a 5-layer stack of BN in Ab Bc Ab Ba Ac stacking (sites lettered from the bottom, anions in capitals) was studied in r2SCAN+rVV10 (remark: not checked against measurements), where its electrostatic potential offset of layer 5 relative to layer 4 (averaged over each layer's atoms, layers labelled from the bottom) equals 91.0 mV and its areal density of electrons transferred upward from layer 4 to layer 5 equals -2.97 ×10¹² cm⁻².
a 5-layer stack of WSe2 in AbA CaC BcB CbC BcB stacking (site order: bottom to top, uppercase = anion) was studied in r2SCAN+rVV10 (remark: not checked against measurements), where its electrostatic potential offset of layer 5 relative to layer 4 (averaged over each layer's atoms, layers labelled from the bottom) equals -7.2 mV and its areal density of electrons transferred upward from layer 4 to layer 5 equals 0.10 ×10¹² cm⁻².
Within r2SCAN+rVV10, 7-layer MoS₂ with AbA BcB CaC AbA BcB CaC AbA stacking (site order: bottom to top, uppercase = anion) (remark: not checked against measurements) is found to have an electrostatic potential offset of layer 5 relative to layer 4 (averaged over each layer's atoms, layers labelled from the bottom) of -56.9 mV, an areal density of electrons transferred upward from layer 4 to layer 5 of 1.78 ×10¹² cm⁻², an electrostatic potential offset of layer 6 relative to layer 5 (averaged over each layer's atoms, layers labelled from the bottom) of -56.8 mV, an areal density of electrons transferred upward from layer 5 to layer 6 of 1.77 ×10¹² cm⁻², an electrostatic potential offset of layer 7 relative to layer 6 (averaged over each layer's atoms, layers labelled from the bottom) of -62.3 mV and an areal density of electrons transferred upward from layer 6 to layer 7 of 1.83 ×10¹² cm⁻².